Computed values

r2SCAN predicts that IrMn2Hf3(110) surface (P4/mmm) (8.9 Å film) has a DOS near EF (about ±0.2 eV) of 0.572 states/eV per atom, a near-EF spin polarization of -52.19 % and a maximum site-projected spin moment of 3.349 μ_B.
PBEsol predicts that Ni2Co2Ir4Al5Sc3 (Pm) has a net magnetization of 0.07 μ_B/atom.
HISS predicts that the (110) surface of Zr2RuZn (P4/mmm) (11.5 Å film) has a computed energy band gap of 0.00 eV.
optB88-vdW gives a Cl atom occupying a Te lattice site (site 2 of 4) in Cd3STe2 (P1) (1 in 8) (remark: doubtful: it includes the strain energy of another functional's geometry) a ΔE_sub of -0.75 eV.
PBEsol gives PtLa3Te2(100) surface (I4/mmm) (8.9 Å film) a WF of 3.08 eV.
r²SCAN+D3(BJ) gives Nb2W2S3Se5 (Pm) an a of 5.779 angstrom, a lattice parameter b of 3.340 angstrom and a c lattice constant of 12.68 angstrom.
PBEsol gives a Co atom occupying a B lattice site in SrB2PtO6 (R-3) (1 in 8) (remark: doubtful: two programs disagree under PBEsol) a computed largest gap near EF of 0.863 eV and a computed energy separation between the highest filled and lowest empty states of 0.387 eV.
r2SCAN gives a neutral Ga vacancy defect in GaZnMg (C2/m) (24-atom cell) (remark: doubtful: a label or description may not fit the structure that was computed) an average outward relaxation of the first-neighbor shell around the defect of -0.268 angstrom.